{"formula": "Ba2In", "sg": "Pnma, No. 62", "case": "(100)-oriented surface, 11.7 Å film", "xc": "vdW-DF-cx", "workfunction [eV]": 0.69}
{"formula": "MnFeAl2", "sg": "Fm-3m", "case": "(110) surface, 6.1 Å film", "xc": "HSE06 hybrid DFT", "remark": "doubtful", "workfunction [eV]": 4.72}
{"formula": "MgSc4PdCu2", "sg": "R-3m, No. 166", "case": "(11-20)-oriented surface, 11.7 Å film", "xc": "HSE12s", "workfunction [eV]": 3.67}
{"formula": "HfTaSi", "case": "(001) film, about 7 Å thick (on the ordered crystal's own axes), with Nb for the outermost Hf", "xc": "DFT-LDA", "workfunction [eV]": 4.14}
{"formula": "W2Mo", "sg": "Cmcm", "case": "(010) surface, 13.3 Å film", "xc": "r²SCAN+rVV10", "workfunction [eV]": 4.85}
{"formula": "BaPd4B", "sg": "Pnma, No. 62", "case": "(001)-oriented surface, 17.9 Å film", "xc": "r²SCAN+SOC", "workfunction [eV]": 2.86}
{"formula": "V5Ge", "sg": "Cmmm, No. 65", "case": "(100)-oriented surface, 4.1 Å film", "xc": "r²SCAN+D3(BJ)-ATM+SOC", "workfunction [eV]": 4.62}
{"formula": "Ir8Pd", "sg": "I4/mmm, No. 139", "case": "(100)-oriented surface, 8.1 Å film", "xc": "r2SCAN meta-GGA", "workfunction [eV]": 4.84}
{"formula": "Sr2Ir", "case": "slab cut parallel to the (110) plane, about 8 Å thick, with Rh for the outermost Ir", "xc": "mBEEF", "workfunction [eV]": 2.83}
{"formula": "Ir2NiCu2Al5", "sg": "Amm2", "case": "(010) surface, 6.3 Å film", "xc": "DFT (PBEsol)", "workfunction [eV]": 4.78}
{"formula": "Ni2AgCuIn8", "sg": "P422, No. 89", "case": "(110)-oriented surface, 4.6 Å film", "xc": "HSE06 hybrid DFT", "workfunction [eV]": 4.12}
{"formula": "CsVSe2", "sg": "C2/c, No. 15", "case": "(100)-oriented surface, 10.5 Å film", "xc": "r2SCAN meta-GGA", "workfunction [eV]": 3.32}
{"formula": "BaMnRuP2", "sg": "I-4m2, No. 119", "case": "(100)-oriented surface, 3.9 Å film", "xc": "DFT (PBEsol)", "workfunction [eV]": 4.19}
{"formula": "AgAuS2", "sg": "C2/m, No. 12", "case": "(010)-oriented surface, 3.6 Å film", "xc": "MVS", "workfunction [eV]": 6.11}
{"formula": "SrIr2CuGa4", "sg": "R-3m", "case": "(11-20) surface, 10.6 Å film", "xc": "r2SCAN meta-GGA", "workfunction [eV]": 4.09}
{"formula": "Fe2NiGa", "sg": "I4/mmm, No. 139", "case": "(100)-oriented surface, 3.5 Å film", "xc": "LDA+SOC", "workfunction [eV]": 4.74}
{"formula": "BaMg2AgGa", "sg": "I4mm, No. 107", "case": "(100)-oriented surface, 9.3 Å film", "xc": "DFT (PBEsol)", "workfunction [eV]": 3.17}
{"formula": "LaNiAu2", "sg": "Cmcm", "case": "(001) surface, 15.0 Å film", "xc": "HSE06 hybrid DFT", "workfunction [eV]": 4.21}
{"formula": "Ta5Co", "sg": "C2/m, No. 12", "case": "(100)-oriented surface, 19.2 Å film", "xc": "HSE12s", "workfunction [eV]": 4.05}
{"formula": "Sr3ZnIn", "sg": "Cmcm, No. 63", "case": "(001)-oriented surface, 11.3 Å film", "xc": "TM", "workfunction [eV]": 2.91}
{"formula": "hexagonal close-packed Sn", "case": "(0001)-oriented surface, 16.0 Å film", "lab value": "Sn (A5, I41/amd): work function = 4.31 eV (photoelectric)", "xc": "MS0", "remark": "doubtful", "workfunction [eV]": 4.26}
{"formula": "CaPdAs2", "sg": "Cmcm", "case": "(001) surface, 4.6 Å film", "xc": "r2SCAN meta-GGA", "workfunction [eV]": 4.30}
{"formula": "In8Al", "case": "slab cut parallel to the (100) plane, about 10 Å thick, with Ga for the outermost In", "xc": "HSE06 hybrid DFT", "workfunction [eV]": 3.95}
{"formula": "V8Ir", "sg": "I4/mmm, No. 139", "case": "(100)-oriented surface, 8.9 Å film", "xc": "HSE06 hybrid DFT", "workfunction [eV]": 3.84}